Q: What does DFT (r2SCAN) give for Hf2RhSb3Zr3 (#193)?
A: The D_calc is 9.70 g/cm³, the cohesive energy of the solid is 5.50 eV per atom and the total DOS at the Fermi energy is 0.87 per eV per atom.

Q: What does DFT (PBEsol) give for ZnBe2N2 (P-3m1)?
A: The D_calc is 4.47 g/cm³.

Task: estimate the DFT (r2SCAN) result for NbFe6Au2Ge4 (P6/mmm).
Answer: D_calc 9.82 g/cm³, E_compound − E_competing phases 97 meV/atom, cohesive energy of the solid 4.39 eV per atom and total DOS at the Fermi energy 0.35 per eV per atom

Q: What does r2SCAN+U give for Cr4K3O12 (#146)?
A: The D_calc is 2.86 g/cm³ and the E_compound − E_competing phases is 43 meV/atom.

Q: What does r2SCAN+U give for Cs2F6KMo (#225)?
A: The D_calc is 4.36 g/cm³ and the E_compound − E_competing phases is -59 meV/atom.
When Cs2F6KMo (Fm-3m) is measured, the density is 4.32 g/cm³ (elpasolite, powder).

Q: What does DFT (PBE) give for zinc molybdate (#186)?
A: The D_calc is 2.38 g/cm³, the E_compound − E_competing phases is -39 meV/atom and the cohesive energy of the solid is 5.17 eV per atom.
In experiments on ZnMoO4 (P-1), the density is 4.34 g/cm³.

Q: What does DFT (PBEsol) give for K3Nb5O10 (#5)?
A: The D_calc is 4.95 g/cm³ and the total DOS at the Fermi energy is 0.32 per eV per atom.

Task: estimate the r2SCAN+rVV10 result for LaO2Tl (#166).
Answer: D_calc 8.08 g/cm³, E_compound − E_competing phases 21 meV/atom and cohesive energy of the solid 5.64 eV per atom

Q: What does r2SCAN+rVV10 give for MgCdPo2 (R3m)?
A: The D_calc is 6.22 g/cm³, the E_compound − E_competing phases is 4 meV/atom and the cohesive energy of the solid is 2.52 eV per atom.

Task: estimate the DFT (r2SCAN) result for As6Ba3Mn2Ni4 (#107).
Answer: D_calc 6.47 g/cm³, E_compound − E_competing phases 73 meV/atom, cohesive energy of the solid 3.98 eV per atom and total DOS at the Fermi energy 0.42 per eV per atom

Task: estimate the r2SCAN+rVV10 result for C2CrN4Ni (#58).
Answer: D_calc 4.00 g/cm³, E_compound − E_competing phases 110 meV/atom, cohesive energy of the solid 5.55 eV per atom and total DOS at the Fermi energy 0.17 per eV per atom

Task: estimate the PBE+U result for NiO4Te (#109).
Answer: D_calc 6.01 g/cm³ and total DOS at the Fermi energy 0.02 per eV per atom

Q: What does DFT (r2SCAN) give for Ba2SrTeO6 (R-3)?
A: The D_calc is 6.12 g/cm³, the E_compound − E_competing phases is -45 meV/atom and the cohesive energy of the solid is 5.08 eV per atom.

Q: What does r2SCAN+rVV10 give for CuHfNaSe3 (#63)?
A: The D_calc is 6.52 g/cm³, the E_compound − E_competing phases is 13 meV/atom and the cohesive energy of the solid is 4.55 eV per atom.

Task: estimate the DFT (r2SCAN) result for Pt2Si2Th (#129).
Answer: D_calc 12.56 g/cm³, cohesive energy of the solid 6.52 eV per atom and total DOS at the Fermi energy 0.29 per eV per atom

Q: What does DFT (r2SCAN) give for AgF6KPd (#82)?
A: The D_calc is 4.59 g/cm³, the E_compound − E_competing phases is 35 meV/atom and the cohesive energy of the solid is 3.31 eV per atom.

Task: estimate the DFT (r2SCAN) result for hafnium indium carbide MAX phase (#194).
Answer: D_calc 11.42 g/cm³, cohesive energy of the solid 6.50 eV per atom and total DOS at the Fermi energy 0.23 per eV per atom
Experiment gives it a density of 11.57 g/cm³ (theoretical density from lattice parameters).

Q: What does DFT (r2SCAN) give for FeMn2Sb2 (#156)?
A: The D_calc is 7.38 g/cm³, the E_compound − E_competing phases is 148 meV/atom, the cohesive energy of the solid is 3.28 eV per atom and the total DOS at the Fermi energy is 0.54 per eV per atom.

Task: estimate the r2SCAN+U result for FeMnO4 (#74).
Answer: D_calc 4.49 g/cm³

Q: What does r2SCAN+rVV10 give for C4N4Se (#63)?
A: The D_calc is 1.90 g/cm³, the E_compound − E_competing phases is 559 meV/atom and the cohesive energy of the solid is 5.32 eV per atom.

Q: What does DFT (PBE) give for O4Pd2Tl (#88)?
A: The D_calc is 9.07 g/cm³, the E_compound − E_competing phases is 42 meV/atom, the cohesive energy of the solid is 3.67 eV per atom and the total DOS at the Fermi energy is 0.48 per eV per atom.

Q: What does DFT (r2SCAN) give for AgKO (#139)?
A: The D_calc is 4.11 g/cm³ and the cohesive energy of the solid is 3.07 eV per atom.
Experiment gives AgKO (tetragonal, I-4) a density of 4.01 g/cm³ (directly measured density).

Task: estimate the r2SCAN+rVV10 result for NaCrCl2 (P2/c).
Answer: D_calc 2.44 g/cm³, E_compound − E_competing phases 303 meV/atom and cohesive energy of the solid 3.19 eV per atom

Task: estimate the DFT (PBE) result for Cu2KNbSe4 (#40).
Answer: D_calc 4.40 g/cm³, E_compound − E_competing phases 0 meV/atom and cohesive energy of the solid 3.92 eV per atom

Task: estimate the DFT (r2SCAN) result for Sc2RhSi2 (P4/mbm).
Answer: D_calc 4.99 g/cm³, E_compound − E_competing phases 20 meV/atom, cohesive energy of the solid 5.61 eV per atom and total DOS at the Fermi energy 0.57 per eV per atom

Task: estimate the DFT (r2SCAN) result for Gd5KS6 (#12).
Answer: D_calc 6.18 g/cm³, E_compound − E_competing phases 46 meV/atom, cohesive energy of the solid 5.41 eV per atom and total DOS at the Fermi energy 0.45 per eV per atom

Q: What does DFT (r2SCAN) give for Br7Mn2Rb3 (#139)?
A: The D_calc is 3.89 g/cm³, the E_compound − E_competing phases is 9 meV/atom and the cohesive energy of the solid is 3.14 eV per atom.

Q: What does DFT (r2SCAN) give for CCaMg (#62)?
A: The D_calc is 2.30 g/cm³ and the cohesive energy of the solid is 3.61 eV per atom.

Task: estimate the r2SCAN+rVV10 result for B3Co2Ta3Te (#12).
Answer: D_calc 11.44 g/cm³, E_compound − E_competing phases 91 meV/atom, cohesive energy of the solid 6.82 eV per atom and total DOS at the Fermi energy 0.36 per eV per atom

Task: estimate the DFT (r2SCAN) result for MgMn2O2Sb2Sr2 (#139).
Answer: D_calc 5.42 g/cm³, E_compound − E_competing phases 25 meV/atom and cohesive energy of the solid 4.18 eV per atom

Q: What does DFT (r2SCAN) give for BeGeO8V2 (#81)?
A: The D_calc is 2.53 g/cm³, the E_compound − E_competing phases is 44 meV/atom and the cohesive energy of the solid is 5.67 eV per atom.

Task: estimate the DFT (r2SCAN) result for CuNbSn (#194) (spin polarization neglected).
Answer: D_calc 8.95 g/cm³, cohesive energy of the solid 4.51 eV per atom and total DOS at the Fermi energy 1.00 per eV per atom